DFT results

Task: estimate the GGA-PBEsol result for the (100) face of NbPd [C2/m, No. 12] (slab thickness = 9.1 Å).
Answer: surface energy 2.1 J/m²

Task: estimate the DFT-LDA result for the (11-20) surface of MgHfAs2 [R-3m] (9.5 Å film).
Answer: vacuum work function 4.7 eV

Q: What does r²SCAN give for Li2ZrO3 [Cmmm, No. 65]?
A: The average volume per atom is 11 Å³/atom.

Task: estimate the SevenNet-0 (machine-learned potential) result for InAlS2 [C2/m].
Answer: E_f -0.8 eV per atom

Q: What does r²SCAN give for SnGe [P63mc]?
A: The electronic density of states near the Fermi level (within about 0.2 eV) is 0.019 states/eV per atom.

Task: estimate the r²SCAN result for a slab model of the (110) surface of Zr2TiCu (thickness of about 11 Å, with substitution of the outermost Cu by Ag).
Answer: vacuum work function 4.0 eV

Q: What does GGA-PBEsol give for a Pb dopant on a Sc site (site 2 of 2) in Sc4In2AlN7 [C2/m, No. 12] (site fraction 1/8)?
A: The substitution energy is 7.2 eV.

Q: What does GGA-PBEsol give for CeFe2P2 [I4/mmm, No. 139]?
A: The average volume per atom is 14 Å³/atom.

Task: estimate the DFT-LDA result for a slab model of the (100) surface of Pt2ZnGa2 (approximately 14 Å thick, indexed in the ordered unit cell, with Sn on the outermost Ga sites).
Answer: electronic density of states near the Fermi level (within about 0.2 eV) 0.285 states/eV per atom

Q: What does r²SCAN give for the (010) face of CoCu7 [P21/m, No. 11] (slab thickness = 3.7 Å)?
A: The electronic density of states near the Fermi level (within about 0.2 eV) is 0.334 states/eV per atom.

Task: estimate the r²SCAN result for the (11-20) face of Ba2Pt6SiAs [R-3m, No. 166] (slab thickness = 6.7 Å).
Answer: mean nearest-neighbour (NN) spacing 2.560 Å, extent of the slab's atomic coordinates along the surface normal 5.587 Å and shortest interatomic distance d_min 2.374 Å

Task: estimate the PET-OMat-S (machine-learned potential) result for MoCuAl2 [P4/mmm, No. 123].
Answer: C44 101.7 GPa and Poisson's ratio νH in the Hill approximation 0.281

Task: estimate the HSE result for the (0001) surface of VSn2 [P6222] (9.7 Å film).
Answer: theoretical band gap 0.0 eV

Q: What does BEEF-vdW give for a slab model of the (001) surface of TiTa2Ge6 (~14 Å slab cut parallel to the {0001} planes of the hexagonal parent structure)?
A: The vacuum work function is 4.4 eV.

Q: What does DFT-LDA give for the (110) face of Zr2Pt3Si4 [Cmce, No. 64] (slab thickness = 5.1 Å) (remark: doubtful: it includes the strain energy of another functional's geometry)?
A: The surface energy is 1.9 J/m².

Task: estimate the OFR2 result for a neutral Ni-on-Se antisite defect in NiSe2V2O10 [P-1, No. 2] (30-atom supercell).
Answer: total spin magnetic moment of the cell 4 μB and largest atomic spin magnetic moment 1.486 μB